[DFT-r2SCAN] PbCu2S2Se (Cm, no. 8): average DOS within approximately ±0.4 eV of the Fermi level = 0.582 states/eV per atom